First-principles data

We ran r2SCAN+rVV10 on a single Au adatom at an A step (with a square microfacet) of Ag(111) and found that its minimum Ag distance at the step's foot is 2.72 Å, its Bader charge at the step's foot is -0.34 e and its magnitude of the Hirshfeld spin moment at the step's foot is 0.00 μ_B.